Computed values

* wurtzite gallium(III) nitride, nitrogen-aluminum pair (N_i–Al_Ga), charge +2, spin 1/2, about C1 symmetry, nucleus: Ga with 4 N at 1.88 to 2.12 Å, 2.62 Å from the atom with the most spin: r²SCAN on HSE06 geometries (remark: the isotropic part lacks core polarization; in a test radical the isotropic part was over 25% off the all-electron value) gallium-69 contact hyperfine constant 52.9 MHz, b(⁶⁹Ga) (axial hf term, A∥ = a + 2b) 13.0 MHz
* β-Ga2O3 (C2/m), F on O's site next to N on O's site, charge +1, spin 1/2, on the O site with 3 Ga at a mean 1.91 Å and the O site with 3 Ga at a mean 1.87 Å, about C1 symmetry, nucleus: Ga with 4 O at 1.83 to 1.89 Å, 3.41 Å from the atom with the most spin: r²SCAN on HSE06 geometries (remark: the isotropic part lacks core polarization; in a test radical the isotropic part was over 25% off the all-electron value) gallium-69 contact hyperfine constant -8.16 MHz, b(⁶⁹Ga) (axial hf term, A∥ = a + 2b) 0.43 MHz